{"compound": "tetragonal YLu2Cu3", "space_group": "P4/mmm", "method": "DFT-r2SCAN", "density [g/cm³]": 8.870, "mean distance to the nearest neighbour [Å]": 2.922, "lattice constant a [Å]": 3.405, "lattice constant c [Å]": 10.16, "mean distance from the Cu site to its 14 nearest neighbours [Å]": 3.140}
{"compound": "hexagonal Sc6PtS2", "space_group": "P-62m", "method": "r2SCAN+SOC", "density of states within about 0.2 eV of the Fermi level [states/eV per atom]": 0.995}
{"compound": "tetragonal ZrNbMo2Cr4C4", "space_group": "I4mm", "system": "pressure: 7.5 GPa", "method": "r2SCAN+SOC", "density of states within about 0.4 eV of the Fermi level [states/eV per atom]": 0.582}
{"compound": "trigonal SrH2S2", "space_group": "P-3m1", "method": "r2SCAN+rVV10", "elastic constant C33 [GPa]": 20.20, "elastic constant C44 [GPa]": 7.75, "Poisson's ratio (Hill average)": 0.304}
{"compound": "tetragonal Sc3HfAg4", "space_group": "I4/mmm", "system": "ordering with I4/mmm symmetry, 42% of pairs unlike", "method": "AM05", "density of states within about 0.4 eV of the Fermi level [states/eV per atom]": 1.120}
{"compound": "orthorhombic ordered Cd0.5Hg0.5Se0.5Te0.5", "space_group": "Pmm2", "method": "DFT-r2SCAN", "longest distance from Hg to its first shell of neighbours [Å]": 2.815}
{"compound": "hexagonal Ba3Ti2MnO9", "space_group": "P63/mmc", "method": "PBE+U", "lattice constant a [Å]": 5.734, "lattice constant c [Å]": 13.95, "experiment": "a = 5.74, c = 14.1 Å (hexagonal BaTiO3 type)"}
{"compound": "As2S2Te", "space_group": "I4/mmm", "method": "WC", "density of states within about 0.2 eV of the Fermi level [states/eV per atom]": 0.322}